First-principles data

| Formula | Space group | System | Method | Remark | Formation energy [eV] |
|---|---|---|---|---|---|
| Mo3Rb2As3 | P-6m2, no. 187 | V_Rb (q = 0) center (site 1 of 2), 32-atom cell, from the pure elements | r2SCAN+rVV10 | doubtful: it includes the strain energy of another functional's geometry | 2.10 |